Calculated properties

Calculations on tungsten at the Σ13 (510)[001] symmetric tilt boundary of body-centered cubic Mo (substituting for Mo 2.2 Å from the boundary plane, one solute atom per 0.76 nm²) with r2SCAN meta-GGA (remark: this method missed its lab check) yield an impurity segregation energy with respect to the substitutional position in bulk Mo (negative = attractive) of 0.07 eV.